Computed values

Calculations on Ba/W co-substituted Pca2₁ HfO<sub>2</sub> (Ba on 6.25% of cation sites, W on 6.25% of cation sites) (unstressed, disorder represented by a single Hf<sub>28</sub>Ba<sub>2</sub>W<sub>2</sub>O<sub>64</sub> quasirandom cell) with r2SCAN+rVV10 yield a mean Born effective charge of Ba of 2.92 e, a mean Born effective charge of Hf of 5.25 e, a mean Born effective charge of W of 6.59 e and a mean Born effective charge of O of -2.59 e.